Simulation summary

HSE06 predicts that hexagonal La2O3 (space group P-3m1) has a calculated smallest direct gap of 5.42 eV and a calculated band gap including spin-orbit coupling of 5.27 eV. Experiment gives it a band gap of 6.0 eV (approximate). Experiment gives La2O3 (C-form, Ia-3) an optical gap of 5.6 eV (film, onset of strong absorption, UV absorption edge). r²SCAN+rVV10 gives HfC(100)/ZrSiS(001) a work of separation per unit area of 0.647 J/m², a shortest interfacial contact distance of 2.92 angstrom and a contact potential of -0.894 eV. r²SCAN+rVV10 gives CaO(100)/SrSi6N8(100) a work of separation per unit area of 1.78 J/m², a shortest interfacial contact distance of 1.76 angstrom and a potential step due to the interface dipole of -4.12 eV. r²SCAN+rVV10 predicts that PtCoO2(01-12)/monoclinic HfO2(11-1) (remark: this method failed a lab check: work of separation) has a work of separation per unit area of 1.72 J/m². r²SCAN+rVV10 predicts that ZnSe(110)/K2Te(111), coincidence cell 2 has a work of separation per unit area of 0.168 J/m², a shortest interfacial contact distance of 3.29 angstrom and a potential step due to the interface dipole of 0.495 eV. r²SCAN+rVV10 with HSE06 band edges predicts that MgAl2O4(100)/ZrOS(100), coincidence cell 2 has a VBM of MgAl2O4 relative to ZrOS of -1.55 eV and a CBM of MgAl2O4 relative to ZrOS of 2.24 eV. r²SCAN+rVV10 with HSE06 band edges gives KF(100)/FeS2(100) a VBM of KF relative to FeS2 of -1.65 eV and a CBM of KF relative to FeS2 of 4.51 eV. r²SCAN+rVV10 predicts that CaS(100)/LaSF(001) has a work of separation per unit area of 1.17 J/m², a shortest interfacial contact distance of 2.69 angstrom and a potential step due to the interface dipole of -1.24 eV. r2SCAN gives K on a Ge(110) substrate a specific interfacial energy of 0.168 J/m². r²SCAN+rVV10 with HSE06 band edges predicts that Fm-3m CaS(100) on F-43m BeS(110) has a VBM of CaS relative to BeS of 0.980 eV and a CBM of CaS relative to BeS of 0.297 eV. r²SCAN+rVV10 with HSE06 band edges gives Fm-3m BaSe(100) on Fm-3m Na2Se(110) a VBM of BaSe relative to Na2Se of 0.0666 eV and a CBM of BaSe relative to Na2Se of -0.213 eV. a dielectric-dependent hybrid + SOC gives the junction between BiSc0.5Al0.5O3 and NaSbO3, (001) orientation, at the in-plane lattice constant of SrTiO3 a VBM of BiSc0.5Al0.5O3 relative to NaSbO3 of 1.67 eV, a calculated band gap E_g of BiSc0.5Al0.5O3 of 3.16 eV and a calculated band gap E_g of NaSbO3 of 3.31 eV. r²SCAN+rVV10 with HSE06 band edges gives ZnTe(110)/PbS(100), coincidence cell 2 a VBM of ZnTe relative to PbS of 0.127 eV and a CBM of ZnTe relative to PbS of 1.72 eV. HSE06 + SOC predicts that the junction between Ga0.75Al0.25N and Ga0.1875Al0.8125N, (10−10) orientation, at the in-plane lattice constant of Al0.625Ga0.375N (remark: this method failed a lab check: barrier for holes) has a VBM of Ga0.75Al0.25N relative to Ga0.1875Al0.8125N of 0.511 eV. r²SCAN+rVV10 predicts that BiOI(001)/BaZnOS(010) has a work of separation per unit area of 0.283 J/m², a shortest interfacial contact distance of 3.46 angstrom and a potential step due to the interface dipole of -0.437 eV. r2SCAN predicts that the (101) surface of Tl2Ge2O7 (space group P41212) has a γ_surf of 0.79 J/m². r2SCAN predicts that the (021) facet of BeO7Si2Sr2 (space group C2/c) has a γ_surf of 1.05 J/m². r²SCAN with HSE06 band edges predicts that Y on amorphous Al2O3 (remark: a learned potential made the glass; doubtful) has a hole barrier height of 4.89 eV. r²SCAN+rVV10 with HSE06 band edges predicts that a film of Sb(0001) on PbF2(111) (remark: this method failed a lab check: a barrier's change between two metals on one substrate) has an electron barrier height of 1.72 eV and a hole barrier height of 3.71 eV. r²SCAN+rVV10 gives Ir(001) on ZrO2(210) (polar orthorhombic hafnia structure) (remark: this method failed a lab check: a work of adhesion's change between two substrates) an interface separation energy of 1.81 J/m², a work of adhesion (limited to the metal's work of cohesion) of 1.81 J/m² and a contact angle of 119 deg. r²SCAN+rVV10 predicts that AsCd2F2SbSr2 (space group R3m) has a bulk modulus of 53 GPa. r²SCAN+rVV10 gives ScAs(100)/InN(10-10) (remark: this method failed a lab check: work of separation) a work of separation per unit area of 1.40 J/m². r2SCAN predicts that CoSi2 on a ZnS(001) substrate has a specific interfacial energy of 1.18 J/m². r2SCAN gives Sn on a BeTe(001) substrate a specific interfacial energy of 0.480 J/m².